Calculated properties

| Formula | Space group | System | Method | Remark | Result |
|---|---|---|---|---|---|
| amorphous InGaZnO4 | - | O atom (neighbours Ga at 1.85 Å (which has 4 O), Zn at 1.90 Å (4 O), In at 2.26 Å (6 O), In at 2.32 Å (6 O)), defect-free, quenched sample 8, 1 eV broadening, energy scale calibrated to ZnO's measured peak | r2SCAN with a full core hole | not checked against measurements; a learned potential made the glass | O K-edge XAS peak cross-section (1st of 4 peaks) 1.05 Mb; cross section at the 2nd of 4 maxima in the O K-edge NEXAFS 1.07 Mb; absolute height of the 3rd of 4 oxygen K-edge absorption peaks 0.65 Mb; absolute height of the 4th of 4 oxygen K-edge XAS peaks 0.38 Mb |
| encounter complex in the gas-phase protolytic reaction of RhCl(CO)₂ with HCOOH yielding Rh(HCOO)(CO)₂ and HCl | - | spin multiplicity 1 | ωB97M-V//ωB97X-D3(BJ) | not checked against measurements | 298 K enthalpy referenced to the isolated reactants -135.8 kJ/mol |
| adsorbate-free Ru (0001) facet | - | O atom (in CO; bonded to C) of reacted RuCpEt(CO)2 (split into C8H10ORu (on Ru) and CO (on Ru)), surface coverage 0.99 nm⁻² | PBEsol ΔSCF on r2SCAN+rVV10 geometries | not checked against measurements; other products may be lower | core-level O 1s binding-energy shift (relative to O bonded to C in gaseous RuCpEt(CO)2, after adding the adsorbate-free surface's work function) -3.30 eV |
| MgO | Fm-3m | S on O's site, in its lowest form at each charge | HSE | the supercell may bias an open shell's anisotropy; a charge isn't stable at this strain; not checked against measurements | ε(+2/+1) − E_VBM at +2% (001) biaxial strain, lowest-energy orientation 0.612 eV |